tetragonal HfPt₂Zn (space group I4/mmm) by r2SCAN meta-GGA -> distance between the nearest hafnium and platinum atoms 2.80 Å, distance between the nearest platinum and zinc atoms 2.80 Å
monoclinic MnFeF₅ (space group C2/c) by r2SCAN+U -> distance between the nearest iron and fluorine atoms 1.90 Å, distance between the nearest manganese and fluorine atoms 2.01 Å
cubic Hf₆Ni₇Ga₁₆ (space group Fm3̄m) by r2SCAN meta-GGA -> distance between the nearest nickel and gallium atoms 2.44 Å, distance between the nearest hafnium and gallium atoms 2.76 Å
monoclinic BaSn₃Ge (space group Cm) by r2SCAN meta-GGA -> distance between the nearest tin and germanium atoms 2.84 Å, distance between the nearest barium and tin atoms 3.62 Å
monoclinic LaNiSi (space group P2₁/c) by r2SCAN meta-GGA -> distance between the nearest nickel and silicon atoms 2.23 Å, distance between the nearest lanthanum and nickel atoms 2.81 Å
tetragonal CoPt₅ (space group P4/mmm) by r2SCAN meta-GGA -> distance between the nearest cobalt and platinum atoms 2.63 Å, shortest Pt–Pt distance 2.74 Å
rhombohedral Ba₄N₂IBr (space group R3̄m) by r2SCAN+rVV10 -> distance between the nearest barium and nitrogen atoms 2.80 Å, distance between the nearest barium and bromine atoms 3.43 Å, distance between the nearest barium and iodine atoms 3.62 Å
monoclinic KLiSnSe₂ (space group C2/m) by r2SCAN+rVV10 -> distance between the nearest lithium and selenium atoms 2.49 Å, distance between the nearest tin and selenium atoms 2.65 Å, distance between the nearest potassium and selenium atoms 3.27 Å
orthorhombic Rb₂RhI₂Br₄ (space group Fmmm) by r2SCAN+rVV10 -> distance between the nearest rhodium and bromine atoms 2.48 Å, distance between the nearest rhodium and iodine atoms 2.65 Å, distance between the nearest rubidium and bromine atoms 3.60 Å
monoclinic Y₄AuSe₂S (space group P2/m) by r2SCAN meta-GGA -> distance between the nearest yttrium and sulfur atoms 2.83 Å, distance between the nearest yttrium and gold atoms 2.84 Å, distance between the nearest yttrium and selenium atoms 2.92 Å
NbRh2Zn (space group I4/mmm) by r2SCAN meta-GGA -> distance between the nearest niobium and rhodium atoms 2.69 Å, distance between the nearest rhodium and zinc atoms 2.69 Å
tetragonal Ca₅PdAu₄ (space group P4/mmm) by r2SCAN meta-GGA -> distance between the nearest calcium and palladium atoms 3.06 Å, distance between the nearest calcium and gold atoms 3.10 Å
tetragonal Fe₂Zn₅ (space group P4/mbm) by r2SCAN meta-GGA -> shortest Fe–Fe distance 2.57 Å, shortest Zn–Zn distance 2.57 Å
tetragonal Ti₁₂PtIn₃ (space group P4/mmm) by r2SCAN meta-GGA -> distance between the nearest titanium and platinum atoms 2.78 Å, shortest Ti–Ti distance 2.78 Å, distance between the nearest titanium and indium atoms 2.95 Å
monoclinic Hf₄Ir₂In₅ (space group P2/m) by r2SCAN meta-GGA -> distance between the nearest hafnium and iridium atoms 2.68 Å, distance between the nearest iridium and indium atoms 2.85 Å, shortest In–In distance 2.98 Å
orthorhombic Hf₂As (space group Pnnm) by r2SCAN meta-GGA -> distance between the nearest hafnium and arsenic atoms 2.67 Å